r2SCAN+SOC predicts that trigonal Au2CaSe2 (P-3m1, #164) has a volume of 24.4 Å³/atom.
PET-OMat-S (machine-learned potential) predicts that orthorhombic Ni2Co2ScMg (Imm2, #44) has a bulk modulus of 128 GPa.